Calculated properties

At the PBEsol on rescaled r2SCAN geometries level, a freestanding 0.73-nm-thick (100)-oriented thin film of OsSi (Pm3̄m) (5 atomic layers, both faces Si-terminated, 300 K, current along [011]) (remark: not checked against measurements; a lower magnetic state may have been missed; functionals differ widely on its moments) shows a ballistic Landauer conductance per unit width at μ − E_F = -0.2 eV of 9.79 G₀/nm, a ballistic Landauer conductance per unit width at μ − E_F = -0.1 eV of 10.1 G₀/nm, a ballistic Landauer conductance per unit width at μ − E_F = +0.1 eV of 7.70 G₀/nm and a ballistic Landauer conductance per unit width at μ − E_F = +0.2 eV of 7.74 G₀/nm. According to DFT-r2SCAN, a freestanding 0.41-nm-thick (100)-oriented thin film of Ta₂Si (I4/mcm) (4 atomic layers, both faces Si-terminated, 300 K, current along [010]) (remark: not checked against measurements) has a ballistic conductance normalised to width of 2.83 G₀/nm, a ballistic conductance per unit cross-sectional area of 0.533 ×10¹⁵ S/m², a Sharvin conductance per unit area relative to the bulk value of 1.30 and a conductivity normalised by its bulk value at the same constant τ of 0.974. At the DFT-r2SCAN level, a free-standing 0.61 nm thick (001) film of PdSi (Pnma) (8 atomic layers, both faces Si-terminated and cut 0.73 Å above the next Pd layer, 300 K, current along [010]) (remark: not checked against measurements) shows a ballistic Landauer conductance per unit width at μ − E_F = -0.2 eV of 7.08 G₀/nm, a ballistic Landauer conductance per unit width at μ − E_F = -0.1 eV of 6.65 G₀/nm, a ballistic Landauer conductance per unit width at μ − E_F = +0.1 eV of 5.64 G₀/nm and a ballistic Landauer conductance per unit width at μ − E_F = +0.2 eV of 5.57 G₀/nm. At the RPBE on rescaled r2SCAN geometries level, a freestanding 0.73-nm-thick (100)-oriented thin film of PtAl (P2₁3) (6 atomic layers, both faces Al/Pt-terminated and cut 0.92 Å above the next Al/Pt layer, with 4.2 F atoms/nm² adsorbed in an ordered layer on the top face, 300 K, current along the more conductive in-plane <100> axis) (remark: not checked against measurements) shows a ballistic Landauer conductance per unit width at μ − E_F = -0.2 eV of 3.81 G₀/nm, a ballistic Landauer conductance per unit width at μ − E_F = -0.1 eV of 3.52 G₀/nm, a ballistic Landauer conductance per unit width at μ − E_F = +0.1 eV of 3.79 G₀/nm and a ballistic Landauer conductance per unit width at μ − E_F = +0.2 eV of 4.02 G₀/nm. At the RPBE on rescaled r2SCAN geometries level, a free-standing 1.42 nm thick (100) film of Mo3Al (Pm-3n) (11 atomic layers, both faces Al/Mo-terminated, 300 K, current along the more conductive in-plane <100> axis) (remark: not checked against measurements) shows a ballistic conductance normalised to width of 9.63 G₀/nm, a ballistic conductance per unit cross-sectional area of 0.520 ×10¹⁵ S/m², a Sharvin conductance per unit area relative to the bulk value of 0.923 and a conductivity normalised by its bulk value at the same constant τ of 0.723. According to DFT-r2SCAN, a freestanding 3.1-nm-thick (0001)-oriented thin film of Pd₂Al₃ (P3̄m1) (30 atomic layers, both faces Al-terminated and cut 1.02 Å above the next Pd layer, 300 K, current along [11-20]) (remark: not checked against measurements) has a ballistic conductance normalised to width of 21.0 G₀/nm, a ballistic conductance per unit cross-sectional area of 0.526 ×10¹⁵ S/m², a Sharvin conductance per unit area relative to the bulk value of 0.978 and a conductivity normalised by its bulk value at the same constant τ of 0.906. According to PBEsol on rescaled r2SCAN geometries, a freestanding 0.67-nm-thick (101)-oriented thin film of Os₂Al₃ (I4/mmm) (11 atomic layers, both faces Al-terminated and cut 0.59 Å above the next Al layer, 300 K, current along [1-1-1]) (remark: not checked against measurements) has a ballistic conductance normalised to width of 3.89 G₀/nm, a ballistic conductance per unit cross-sectional area of 0.452 ×10¹⁵ S/m², a Sharvin conductance per unit area relative to the bulk value of 1.46 and a conductivity normalised by its bulk value at the same constant τ of 1.35. At the RPBE on rescaled r2SCAN geometries level, a freestanding 0.78-nm-thick (101̄1)-oriented thin film of NbSi₂ (P6₂22) (20 atomic layers, both faces Si-terminated and cut 0.67 Å above the next Si layer, 300 K, current along [11-2-3]) (remark: not checked against measurements; partly reconstructed from the ideal cut) shows a ballistic Landauer conductance per unit width at μ − E_F = -0.2 eV of 2.38 G₀/nm, a ballistic Landauer conductance per unit width at μ − E_F = -0.1 eV of 1.36 G₀/nm, a ballistic Landauer conductance per unit width at μ − E_F = +0.1 eV of 2.21 G₀/nm and a ballistic Landauer conductance per unit width at μ − E_F = +0.2 eV of 2.59 G₀/nm.